First-principles data

Q: What does LDA give for Ta₂Ga₂O₂BrCl₇ (P1) (remark: doubtful: it includes the strain energy of another functional's geometry)?
A: The mixing energy relative to TaGaOCl₄ and TaGaOBr₄ in the C2 structure is 1.574 meV/atom.

Task: estimate the SevenNet-l3i5 (machine-learned potential) result for TaGaOBr₂Cl₂ (P1) (remark: doubtful: it includes the strain energy of another functional's geometry).
Answer: mixing energy relative to TaGaOCl₄ and TaGaOBr₄ in the C2 structure -2.946 meV/atom